Computed values

PET-MAD corrected by r2SCAN, by classical dynamics run on K2Cu10S7 [C2], element: Cu, temperature: 600, vacancies: 0 finished: activation energy of Cu's diffusion in the perfect crystal, in dynamics under a potential corrected by DFT = 0.27 eV
PET-MAD corrected by r2SCAN+rVV10, by classical dynamics run on KCu3Te2 [C2/m, #12], element: Cu, temperature: 600, vacancies: 0 finished: activation energy of Cu's diffusion in the perfect crystal, in dynamics under a potential corrected by DFT = 0.92 eV